Co$_3$RhSc$_4$ (P4/mmm)
functional: r2SCAN
formation energy: -0.5 eV/atom

AgNiRhMo (P4mm)
functional: HSE12s
density of states within about 0.2 eV of the Fermi level: 0.849 states/eV per atom
mean Fermi velocity: 4.080 10⁵ m/s

carbon diselenide (P4$_2$/mnm)
functional: mTASK
remark: doubtful
mean electron effective mass: 1.78 m_e

indium tellurate (Cmce)
functional: PBEsol
reflectance at 589 nm: 18.43 %
refractive index at 589 nm: 2.470
extinction coefficient at 589 nm: 0.270
refractive index at 193 nm: 2.166
extinction coefficient at 193 nm: 0.614

Ca5PdAg4 (P4/mmm)
functional: PET-OMAD-S (machine-learned potential)
remark: without LO-TO splitting
highest zone-center phonon frequency: 217 cm-1

AsOFCl$_2$ (P2$_1$/c)
functional: mBJ
theoretical smallest direct gap: 4.669 eV

Mn$_2$LaSr$_2$O$_7$ (I4mm), opposite spins on successive (100) layers
functional: r2SCAN
volume: 12 Å³/atom

YPd5S (P4/mmm)
functional: r2SCAN
density: 9.333 g/cm³
mean distance to the nearest neighbour: 2.600 Å
lattice constant a: 4.068 Å
lattice constant c: 7.022 Å
mean distance from the S site to its 8 nearest neighbours: 2.490 Å

Nb$_3$W$_2$C$_5$ (R-3m)
functional: PBEsol
density of states within about 0.2 eV of the Fermi level: 0.403 states/eV per atom

ZnCdCs$_2$F$_6$ (Fm-3m)
functional: PBEsol
volume: 16 Å³/atom

Ti$_2$ZrBa$_3$O$_9$ (Cmmm), at p = 6 GPa
functional: HSE06
theoretical band gap: 3.6 eV

CuCo$_2$VZr$_2$ (P1)
functional: r2SCAN
density of states within about 0.4 eV of the Fermi level: 1.007 states/eV per atom
energy relative to the C2/m order: -5.149 meV/atom

AgRh$_7$ (Fm-3m)
functional: GFN1-xTB (tight binding)
lowest optical phonon at the zone centre (negative if imaginary): 106.3 cm⁻¹

Mg2ZnHgSSe3 (Pm)
functional: LMBJ
mean electron effective mass: 0.21 m_e

TiSSe (I212121)
functional: GFN1-xTB (tight binding)
remark: doubtful: it relaxed to a cell whose proportions differ from the given one's by over 8%
volume: 23 Å³/atom

BeMg3S2Se2 (R3m), -1.5% biaxial strain in the (10-10) plane
functional: r2SCAN
volume: 22 Å³/atom